DFT results

With RPBE against the same structure, we obtain for tetragonal lithium hydroxide (P4/nmm) (compare: structure) a DFT-RPBE total energy minus that of the lower structure reported for this attempt of -31 meV per atom.
With RPBE against the same structure, we obtain for KAl(SO4)2 (P-3m1) (compare: structure) a DFT-RPBE total energy minus that of the lower structure reported for this attempt of 23 meV per atom.
With RPBE against the same structure, we obtain for cotunnite-type zirconium dioxide (compare: structure) a DFT-RPBE total energy minus that of the lower structure reported for this attempt of 147 meV per atom.
With RPBE against the same structure, we obtain for La2SeS2 (P-3m1) (compare: structure) a DFT-RPBE total energy minus that of the lower structure reported for this attempt of -11 meV per atom.
Calculations on rhombohedral Sc3Pt2 (R-3) (compare: structure) with RPBE against the same structure yield a DFT-RPBE total energy minus that of the lower structure reported for this attempt of 21 meV per atom.